| Formula | Space group | Case | Method | Remark | Result |
|---|---|---|---|---|---|
| Eu5Sn2As6 | Pbam | - | r2SCAN+U | - | Curie–Weiss temperature -1.8 K |
| tetragonal AgZnPS4 | I-4, #82 | - | DFT-r2SCAN | - | 1D u_rms(Ag) at 0 K 0.053 Å; 1D u_rms(Zn) at 0 K 0.050 Å; 1D u_rms(P) at 0 K 0.047 Å; 1D u_rms(S) at 0 K 0.055 Å |
| monoclinic Sr4MgAg | P2_1/m, #11 | - | DFT-r2SCAN | - | DOS(E_F) 0.82 per eV per atom |
| P6_322 BaAl2O4(0001) with a Fd-3m TiW(111) [bcc (111)] overlayer | - | - | r2SCAN+rVV10 | - | interface dipole potential step ΔV 1.14 eV |
| monoclinic C2H8AuBrN4S2 | C2/c, #15 | - | r2SCAN+rVV10 | - | main component V_zz of the EFG tensor at Au -56.1 ×10²¹ V/m²; Au-site field-gradient asymmetry parameter 0.54; magnitude of e²qQ/h at the Au site 742 MHz; highest NQR transition frequency for Au 389 MHz; main component V_zz of the EFG tensor at C 3.17 ×10²¹ V/m²; C-site field-gradient asymmetry parameter 0.12 |
| BaPtRuO6 | P312 | - | DFT-r2SCAN | - | u_rms,∥c(O, 298 K) 0.111 Å; root mean square atomic displacement (O, ⊥ c, 298 K) 0.100 Å |
| rhombohedral TlDySe2 | R-3m, #166 | Zr(Dy) | DFT-HSE06 | 4f levels left out | (+/0) donor level above the valence band 1.02 eV; (+/0) donor level below the conduction band 0.68 eV; (0/−) acceptor level above the valence band 1.52 eV; (0/−) acceptor level below the conduction band 0.18 eV |
| rhombohedral InF3 | R-3c, #167 | Mg(In), defect formation energy minimized over growth conditions | r2SCAN with HSE06 band edges | further charges may be stable | E_f(q = 0, E_F = E_VBM) 1.15 eV |
| LaAgMo2O8 | I-4 | - | DFT-r2SCAN | - | 1D u_rms(Ag) at 0 K 0.047 Å; 1D u_rms(La) at 0 K 0.034 Å; 1D u_rms(Mo) at 0 K 0.037 Å; 1D u_rms(O) at 0 K 0.063 Å |
| hexagonal Cs3NaOs2O9 | P6_3/mmc, #194 | - | DFT-r2SCAN | - | magnitude of e²qQ/h at the Os site 338 MHz; highest NQR transition frequency for Os 169 MHz |
| monoclinic CsCrP2S7 | C2, #5 | T = 300 K | DFT-r2SCAN | - | third-order force as a percentage of the second-order force for classical thermal displacements 17; percentage contribution of four-phonon processes to the scattering of heat-carrying phonons 24; Wigner coherence term as a percentage of total κ_L 16 |
| tetragonal TbSF | P4/nmm, #129 | S(F) | DD-RSH-CAM | 4f levels left out | (+/−) transition level above the valence band 1.20 eV; (+/−) transition level below the conduction band 1.43 eV |
| orthorhombic La3Fe2Si7 | Cmmm, #65 | - | DFT-r2SCAN | With all its spins parallel, the crystal lies 26 meV per spin above this order in r2SCAN, which is far less than in the model. So its spins don't follow the model, and none of these values can be relied on | Néel temperature 177 K; mean-field ordering temperature 276 K; magnon bandwidth 187 meV; maximum spin-wave velocity 64 km s⁻¹; spin-wave velocity along the slowest direction 28 km s⁻¹ |
| La5Re2O12 | C2/m | - | DFT-r2SCAN | The state that began with all its spins parallel has moments of quite other sizes, and lies 25 meV per spin above this order in r2SCAN, which is far less than in the model. So its spins don't follow the model, and none of these values can be relied on | mean-field ordering temperature 501 K; Curie–Weiss temperature -106 K |
| La2Mg4NiPt | Amm2 | - | DFT-r2SCAN | - | main component V_zz of the EFG tensor at Pt 33.0 ×10²¹ V/m²; Pt-site field-gradient asymmetry parameter 0.61 |
| trigonal Ba2IrIn6 | P-3m1, #164 | - | DFT-r2SCAN | - | main component V_zz of the EFG tensor at Ir -1.48 ×10²¹ V/m²; Ir-site field-gradient asymmetry parameter 0.00 |
| monoclinic NaPr2OsO6 | P2_1/c, #14 | 189Os Mössbauer resonance | DFT-r2SCAN | - | Mössbauer quadrupole coupling of osmium 2.81 mm/s; main component V_zz of the EFG tensor at Os 3.95 ×10²¹ V/m²; Os-site field-gradient asymmetry parameter 0.30 |
| orthorhombic Fe5Ni6Rh | Cmmm, #65 | - | r2SCAN + spin-orbit coupling | - | anisotropy field 0.16 T |
| Ce4PuO10 | I4/mmm | - | DFT-r2SCAN | - | local magnetic moment on Pu 3.61 μB |
| monoclinic MgAuZn11 | C2/m, #12 | - | DFT-r2SCAN | - | main component V_zz of the EFG tensor at Au 7.71 ×10²¹ V/m²; Au-site field-gradient asymmetry parameter 0.39 |
| triclinic NaMn5S8 | P1, #1 | - | DFT-r2SCAN | - | energy separation to the next valence band of the same spin 0.02 eV |
| F-43m InAs(110) grown on Pm-3m CsPbCl3(100) | - | - | r2SCAN+rVV10 with HSE06 band edges | this method missed its lab check | conduction band offset ΔE_c (positive if lower in CsPbCl3) -0.52 eV |
| MnRhZn6 | P-6m2 | - | r2SCAN + spin-orbit coupling | - | m_L(Mn) with spins along the c direction 0.013 μB; m_orb(Mn) for M ∥ a 0.003 μB |
| tetragonal TiIr2Pt | P4/mmm, #123 | - | DFT-r2SCAN | - | main component V_zz of the EFG tensor at Ir 5.50 ×10²¹ V/m²; Ir-site field-gradient asymmetry parameter 0.68 |
| Cr2Pd9Au | P4/mmm | - | DFT-r2SCAN | - | magnitude of e²qQ/h at the Au site 30.4 MHz; highest NQR transition frequency for Au 15.2 MHz |
| tetragonal Sc5Rh4Ir | P4/mmm, #123 | - | DFT-r2SCAN | - | main component V_zz of the EFG tensor at Ir -1.52 ×10²¹ V/m²; Ir-site field-gradient asymmetry parameter 0.00; magnitude of e²qQ/h at the Ir site 29.9 MHz; highest NQR transition frequency for Ir 15.0 MHz |
| trigonal Na3Ca(BO3)2 | P-3m1, #164 | - | DFT-r2SCAN | - | magnon bandwidth 703 meV; spin-wave stiffness 117 meV Å²; exchange stiffness 0.30 pJ/m |
| monoclinic Ti2O2F3 | Cc, #9 | - | r2SCAN+U | - | m_h* (⊥ ab plane) 6.8 m_0; hole effective mass along [010] 9.7 m_0; m_h* along a 15 m_0 |
| tetragonal SrCuAs2 | P4/nmm, #129 | - | DFT-r2SCAN | - | daylight transmittance of a 10 nm film 59 % |
| Ti2CS | P63/mmc | - | r2SCAN + spin-orbit coupling | The undoped crystal's own electrons and holes change the coefficient by 10 μV/K or more up to 10²¹ per cm³ at 300 K, up to 10²¹ at 600 K and up to 10²¹ at 900 K, and the second set's often at heavier doping and lower temperature too. Those values hang on the overlap, and on giving electrons and holes the same relaxation time. r2SCAN can close a real gap | σ/τ at zero doping and T = 300 K 150 ×10¹⁸ per Ω m s; σ/τ at zero doping and T = 600 K 160 ×10¹⁸ per Ω m s |
| tetragonal SrScPt2Al | I-4m2, #119 | - | DFT-r2SCAN | - | main component V_zz of the EFG tensor at Pt 31.3 ×10²¹ V/m²; Pt-site field-gradient asymmetry parameter 0.83 |
| tetragonal In12Sn3Bi | P4/mmm, #123 | - | DFT-r2SCAN | - | energy above hull (E_hull) 80 meV/atom |